Crystal & Space group & Theory & Result \\
\hline
intermetallic AgZn6Al5 & C2/m, No. 12 & DFT-r2SCAN & plasma energy 8.32 eV; Fermi-surface rms average of v_F 12.2 ×10⁵ m/s; electrical resistivity times electron MFP 9.16 ×10⁻¹⁶ Ω m²; min. plasma freq. 8.02 eV; plasma frequency along the direction where it is highest 8.86 eV; resistivity–mean free path product along the best axis 8.44 ×10⁻¹⁶ Ω m² \\
EuMg3SiN4 & I41/a, No. 88 & r2SCAN shifted to the HSE06 gap & calculated optical absorption onset relative to E_g 0.13 eV; photon energy at which the direct absorption coefficient reaches 10 μm⁻¹ 2.37 eV; 589 nm absorption coefficient due to k-conserving transitions 0.00 per μm; theoretical maximum power conversion efficiency of a 0.5 μm thick solar cell from direct absorption 16.5 % \\